Computed values

According to DFT (LDA), Zn3Se2Te (P3m1) has a theoretical band-gap energy of 0.6 eV.
According to SevenNet-l3i5 (machine-learned potential), ReMoO6 (P4/mmm) has an elastic modulus C44 of 54.12 GPa, a Poisson's ratio from the Hill-averaged bulk and shear moduli of 0.283, an isotropic aggregate V_P of 7.917 km/s, a polycrystalline shear wave velocity of 4.353 km/s and a Debye temperature from elastic constants of 601.1 K.
According to hybrid DFT (HSE06), GaAsS4 (No. 82) (at the lattice parameters of InAsS4) has an elastic modulus C33 of 34.45 GPa, an elastic modulus C44 of 17.83 GPa, a Poisson's ratio from the Hill-averaged bulk and shear moduli of 0.150, an isotropic aggregate V_P of 3.331 km/s, a polycrystalline shear wave velocity of 2.138 km/s and a Debye temperature from elastic constants of 232.8 K.
According to PET-OMAD-S (machine-learned potential), SnPbGe4Si10 (No. 38) (under biaxial strain of +1.5% in the (010) plane) has a strain-induced change in total energy of 4.344 meV/atom and a ⟨σ_∥⟩ (tension positive) of 2.101 GPa.
At the DFT (r2SCAN) level, Cu2HgTiS4 (No. 121) (+1.5% uniaxial deformation along [100]) shows a conduction-band effective mass of 0.66 m_e.
According to BEEF-vdW, CrRh2Te4 (No. 12) has a total magnetic moment per atom of 0.5 μB/atom.
At the DSH level, BeHg3S4 (No. 215) (external pressure of 1 GPa) shows a theoretical E_g^dir of 1.617 eV and a median of the optical transition energies of 5.719 eV.
At the hybrid DFT (HSE06) level, tin selenide (No. 139) (at the lattice parameters of PbSe) shows an optical absorption threshold at 10 per micron of 1.434 eV, a reflectivity at 589 nm of 52.97 %, a refractive index at 589 nm of 5.671, an Im(ñ) at 589 nm of 1.931, a refractive index at 193 nm of 0.995 and an Im(ñ) at 193 nm of 1.301. Measurements on unstrained SnSe (Pnma) find a refractive index of 3.8 (at 589 nm).
According to PET-OMat-S (machine-learned potential), Mg5ZnS2Te4 (Cm) (remark: without LO-TO splitting) has an ω_max(Γ) of 307 cm⁻¹.
According to DFT (r2SCAN), perovskite magnesium metagermanate (No. 62) has a density ρ of 5.249 g/cm3, an average distance from each atom to its closest neighbor of 1.920 Å, a lattice parameter a of 5.131 Å, a b of 7.233 Å, a c of 4.943 Å and an average nearest-neighbor distance at the 6-coordinate Ge site of 1.900 Å. In experiments on MgGeO3 (ilmenite, R-3), the density is 4.97 g/cm³.
At the DFT (r2SCAN) level, Rb6H4ClF (C2/m) (on the lattice of K6H4ClF) shows a conduction-band effective mass of 0.59 m_e.
According to PET-MAD-S 1.6+D3(BJ) (machine-learned potential), IrTeF (No. 156) has a formation energy of -0.7 eV/atom.
At the DFT (r2SCAN) level, Mg3Y3Au2Cu (No. 189) (under biaxial strain of -2.4% in the (11-20) plane) shows an ε_⊥ (normal to the (11-20) plane) of 2.671 %.
According to DFT-PBEsol, Ti3Ir2Cu (P-3m1) has a mean atomic volume of 14 Å^3/atom.
According to r2SCAN+D3(BJ), Ti3STe5 (P3m1) has a mean atomic volume of 26 Å^3/atom.
At the WC level, Zr4W (No. 87) (at the lattice parameters of Ta4W) shows a mean density of states in a window of roughly ±0.2 eV centred on E_F of 1.119 states/eV per atom.
According to PBEsol+DMFT, Co5Al4Ge (No. 123) has a theoretical band-gap energy of 0.0 eV.
According to DFT-PBEsol, ordered GaP0.6As0.4 (No. 5) has a median of the optical transition energies of 4.107 eV.
According to DFT (r2SCAN), Ga2PSb (Pmc21) has a mean atomic volume of 24 Å^3/atom.
At the DFT (r2SCAN) level, TiPdNi4 (F-43m) shows a mean atomic volume of 12 Å^3/atom.
At the MN15-L level, Ti2TaFe (No. 139) (remark: doubtful) shows a mean density of states in a window of roughly ±0.2 eV centred on E_F of 0.946 states/eV per atom, an electron spin polarization in an energy window around E_F of -1.54 % and a max. atomic spin moment m_s of 2.081 μ_B.
According to DFT (r2SCAN), Ti2N2S (No. 36) (-1% uniaxial deformation along [001]) has a mean atomic volume of 18 Å^3/atom.
At the SOGGA level, NbMo3S7Se (No. 156) shows a mean density of states in a window of roughly ±0.4 eV centred on E_F of 0.206 states/eV per atom.
At the DFT (LDA) level, Nb2Fe3Al (P4/mmm) shows a total magnetic moment per atom of 0.1 μB/atom.